Computed values

[PBE0-D3(BJ)] gas-phase reaction SiI(OMe)3 → Si(OMe)3 + I: Si-I distance to the leaving ligand in the reactant = 2.460 Å, total Wiberg-Mayer bond order to the leaving ligand = 0.86, relaxed force constant of the bond that breaks = 166 N/m, Bader charge on the leaving ligand in the reactant = -0.65 e, electronic dissociation energy to unrelaxed fragments = 380 kJ/mol